With HSE06 hybrid DFT, we obtain for tetragonal Ac2HfN2Te2 (I4/mmm, tetragonal) a density of 9.123 g/cm³, a mean distance to the nearest neighbour of 2.615 Å, a lattice constant a of 4.384 Å, a lattice constant c of 17.35 Å and a mean distance from the Te site to its first shell of neighbours of 3.039 Å.

Calculations on trigonal CdZn7O8 (P3m1, trigonal) with r2SCAN meta-GGA yield a density of 5.848 g/cm³, a mean distance to the nearest neighbour of 1.986 Å, a lattice constant a of 6.583 Å, a lattice constant c of 5.282 Å and a mean distance from the Cd site to its 4 nearest neighbours of 2.175 Å.

With r²SCAN+D3(BJ), we obtain for trigonal Nb2SSe3 (P3m1, trigonal) a density of 5.847 g/cm³, a mean distance to the nearest neighbour of 2.554 Å, a lattice constant a of 3.425 Å, a lattice constant c of 12.71 Å and a mean distance from the Nb site to its 6 nearest neighbours of 2.566 Å.

Calculations on orthorhombic GaY3N4 (Imm2, orthorhombic) with r2SCAN meta-GGA yield a density of 5.106 g/cm³, a mean distance to the nearest neighbour of 2.136 Å, a lattice constant a of 3.736 Å, a lattice constant b of 10.04 Å, a lattice constant c of 6.807 Å and a mean distance from the Y site to its 5 nearest neighbours of 2.347 Å.